Simulation summary

formula & case & functional & remark & result \\
\hline
bare, distorted (100) surface of cubic TaN & surface Ta atom (bonded to 5 N, and to Cl and Ti of the adsorbate; 0.5 Å below the adsorbate-free surface's top heavy atom; one of 2 alike) beside intact adsorbed TiCl4, coverage 0.65 per nm² & PBEsol ΔSCF on r2SCAN+rVV10 geometries & its lab check passed, but had no case like this; the thin slab distorts; the surface is metastable, as it has a lower form; the slab is probably too thin, so it may be 0.4 eV off & ΔE$_{B}$(Ta 4f7/2) relative to the substrate line -0.16 eV \\
hydroxylated α-cristobalite SiO$_{2}$(101) (single silanols, 4.9 OH/nm²) & Ta atom (in C6H18N3Ta; bonded to 3 N, and to O of the surface) of the adsorbed product of the step O-Ta(NMe2)4* + H → O-Ta(NMe2)3* + HNMe2 (earlier: Ta(NMe2)5 binds at O-H and loses NMe2 as HNMe2), coverage 0.61 per nm² & PBEsol ΔSCF on r2SCAN+rVV10 geometries & not checked against measurements; the product may have lower forms; about the mean of a spin-split line; less sure for a transition metal in a compound & Ta 4f7/2 core-level binding-energy shift relative to Ta with 5 N neighbours in gaseous PDMAT 0.47 eV \\